Calculated properties

formula & case & functional & remark & result \\
\hline
hydroxylated α-cristobalite SiO$_2$(101) (single silanols, 4.9 OH/nm²) & C atom (in C7H12HfNO; bonded to H, 2 C and Hf; one of 5 alike) of the adsorbed product of the step O-Hf(C5H5)(NMe2)2* + H2O → O-Hf(C5H5)(NMe2)(OH)* + HNMe2 (earlier: HfCp(NMe2)3 binds at O-H and loses NMe2 as HNMe2), coverage 0.61 per nm² & r²SCAN on r²SCAN+rVV10 geometries & the product may have lower forms & ground-state q$_{Bader}$(C) -0.18 e; Bader charge on core-ionised C, counting the hole's positive charge -1.28 e; adsorbate Bader electron gain in the core-hole state (overstates charge transfer) 0.09; spread of the C 1s initial-state shifts across like atoms (highest minus lowest) 0.11 eV \\
adsorbate-free β-Si$_3$N$_4$(0001) & Cl atom (bonded to Si of the surface) of reacted BCl3 (split into BCl2 (on N and Si) and Cl (on Si)), coverage 0.67 per nm² & r²SCAN ΔSCF on r²SCAN+rVV10 geometries & its lab check passed, but had no case like this; the surface is metastable, as it has a lower form; other products may be lower & Cl 2p3/2 binding energy (referenced to the vacuum level of the adsorbate-free surface, calibrated to one measured line) 205.19 eV \\
the reaction Ir(EtCp)* + O* → Ir(cyclo[C(CHCH3)CHCHCHCH])* + OH* on Ir(111) & - & harmonic transition-state theory on RPBE//rev-vdW-DF2 & - & lg(k$_f$/s⁻¹) at 200 °C, site-normalised, unit coverages 0.6; lg(k$_f$/s⁻¹) at 300 °C, site-normalised, unit coverages 2.7; lg(k$_f$/s⁻¹) at 400 °C, site-normalised, unit coverages 4.2; log10 of the reverse rate constant in s⁻¹ at 300 °C, per site at unit coverages 10.4 \\
gallium(III) arsenide & chromium-for-gallium substitution ($\mathrm{Cr_{Ga}}$), net spin 3 μB at charge 0 and 4 μB at charge -1 & r²SCAN & - & generalized coordinate change ΔQ, charge states 0/-1 2.35 amu^½ Å; largest atom displacement on changing charge state, 0/-1 0.10 Å \\